{"compound": "polar orthorhombic (Pca21) HfO2 with Ba on 3.12% of the cation sites and Ta on 6.25% of the cation sites", "system": "stress-free, one quasi-random Hf29Ta2BaO64 cell, uniform polarization reversal with the polar and spacer layers swapping roles", "method": "HSE06 on r2SCAN+rVV10 geometries", "calculated band gap (at the transition state) [eV]": 5.5}
{"compound": "ferroelectric orthorhombic hafnia", "system": "carbon replacing oxygen complexed with fluorine replacing oxygen, charge 0, spin 1/2, on the O site with 3 Hf at a mean 2.10 Å and the O site with 4 Hf at a mean 2.18 Å, about C1 symmetry, nucleus: Hf with 6 O at 2.04 to 2.29 Å and 1 C at 2.23 Å, 2.23 Å from the atom with the most spin", "method": "PBEsol on HSE06 geometries", "remark": "this charge is never the stable one; the electron may be partly the host's own; the isotropic part lacks core polarization", "¹⁷⁷Hf isotropic hyperfine parameter a_iso [MHz]": 39.9, "dipolar ¹⁷⁷Hf hyperfine coupling constant T (A∥ = a_iso + 2T) [MHz]": 6.14}
{"compound": "a-InGaZnO (In:Ga:Zn = 2:3:1)", "system": "O atom (neighbours Ga at 1.92 Å (which has 3 O), Zn at 1.93 Å (4 O), In at 2.17 Å (6 O), In at 2.50 Å (4 O); 2.44 Å from the defect) at an O vacancy holding one H (charge -1; as H on metal; the missing O was bonded to 2 In and 2 Ga; nearest metals In at 1.6 Å, In at 2.1 Å, Ga at 2.2 Å, Ga at 2.3 Å and Zn at 3.4 Å)", "method": "DFT-r2SCAN", "remark": "such values missed their lab check; a learned potential made the glass; metals trap two of the electrons, and in HSE06 such forms are almost never as stable as charge +1", "¹⁷O QCC (C_Q) [MHz]": -2.65, "electric-field-gradient (EFG) asymmetry η": 0.83}
{"compound": "gas-phase ion-pair formation e⁻ + Cu(acac)(C2Me2) → Cu(C2Me2)⁺ + acac⁻ + e⁻", "system": "C2Me2: 2-butyne, acac: acetylacetonato", "method": "PBE0-D3(BJ)//ωB97X-D3(BJ)", "remark": "not checked against measurements", "reaction threshold energy from thermochemistry at 0 K [eV]": 7.50}
{"compound": "otherwise clean (110)-oriented InAs surface", "system": "reaction CH3* + H* → CH4(g) (recombinative desorption) at two top atoms that face each other across a trough (In-CH3 and As-H), A = 1.57 nm² per surface cell", "method": "RPBE//r2SCAN+rVV10", "remark": "not checked against measurements", "overall reaction energy, products separated [eV]": -1.21, "reaction energy with products still adsorbed [eV]": -1.09, "energy cost of desorbing the gaseous product from the surface [eV]": -0.12}
{"compound": "luzonite-type AlGa3As4", "system": "magnesium interstitial, ordered alloy", "method": "DFT-r2SCAN", "remark": "the guest may have taken a host atom's site", "net atomic charge of Mg from Bader analysis, defect charge state 0 [e]": 1.58}
{"compound": "wurtzite GaN with Ca on 25% of the cation sites and Ge on 25% of the cation sites", "system": "stress-free, one quasi-random Ga24Ca12Ge12N48 cell, lowest unconstrained path found for polarization reversal in 48 formula units", "method": "r2SCAN+rVV10", "volume per cation site (TS) [Å^3]": 25.23, "axial ratio c/a of the saddle-point configuration": 1.556, "calculated band gap (at the transition state) [eV]": 1.1}
{"compound": "clean rhodium (111) surface", "system": "reaction NH3 → NH2* + H* (dissociative adsorption), A = 0.99 nm² per surface cell", "method": "r2SCAN+rVV10", "remark": "r2SCAN+rVV10's magnetism here may be an artefact", "net charge of the reacting N atom from Bader analysis of the transition state [e]": -1.00, "net charge of the reacting H atom from Bader analysis of the transition state [e]": 0.15}